According to hybrid DFT (HSE06), ordered Cd$_{0.8}$Zn$_{0.2}$S$_{0.8}$Se$_{0.2}$ (11-20) in R3m (8.2 Å film) has an E$_{vac}$ − E$_{VBM}$ of 6.5 eV.

According to DFT-PBEsol, the (100) surface of Cu2InAlTe4 in I-42m (15.2 Å film) has an E$_{vac}$ − E$_{VBM}$ of 4.5 eV.

According to PBEsol+D3(BJ), H$_3$NaO$_3$Zn (110) in P4$_2$bc (7.6 Å film) has an E$_{vac}$ − E$_{VBM}$ of 6.2 eV.

At the TASK level, the (11-20) surface of CsLaSTe in R3m (11.2 Å film) shows an E$_{vac}$ − E$_{VBM}$ of 3.9 eV.

At the HSEsol level, a (110) film of CFLaN$_2$ (about 13 Å thick (on the ordered crystal's own axes), with Cl for the outermost F) shows an E$_{vac}$ − E$_{VBM}$ of 7.0 eV.

At the DFT (r2SCAN) level, cadmium polonide (110) in F-43m (7.1 Å film) shows an E$_{vac}$ − E$_{VBM}$ of 5.1 eV.

At the WC level, Al$_2$O$_7$Si$_2$ (010) in C2/m (8.1 Å film) shows an E$_{vac}$ − E$_{VBM}$ of 7.5 eV.

According to DFT (LDA), the (11-20) surface of Al2BPAs2 in P3m1 (9.4 Å film) has an E$_{vac}$ − E$_{VBM}$ of 5.1 eV.

According to DFT (r2SCAN), Br$_4$FeTl (001) in Pnna (15.2 Å film) (remark: not the ground state) has an E$_{vac}$ − E$_{VBM}$ of 7.1 eV.

At the DFT (r2SCAN) level, Cd$_2$S$_2$TeZn (010) in Cm (8.3 Å film) shows an E$_{vac}$ − E$_{VBM}$ of 5.9 eV.

At the hybrid DFT (HSE06) level, the (010) surface of CsLiCd3O4 in Cm (5.6 Å film) shows an E$_{vac}$ − E$_{VBM}$ of 5.2 eV.

According to vdW-DF-C09, the (010) surface of HgZnS2 in Pmc21 (20.7 Å film) has an E$_{vac}$ − E$_{VBM}$ of 5.6 eV.